Simulation summary

orthorhombic LaAu<sub>3</sub>Sn<sub>2</sub> (Immm); r2SCAN; resistivity times mean free path along worst axis 40.5 ×10⁻¹⁶ Ω m²